First-principles data

Compound & Symmetry & System & Functional & Strain normal to the (0001) plane [%] \\
\hline
MgCo$_6$Si$_4$Ge$_2$ & P3m1, trigonal & -1% biaxial strain in the (0001) plane & DFT-PBEsol & 0.426 \\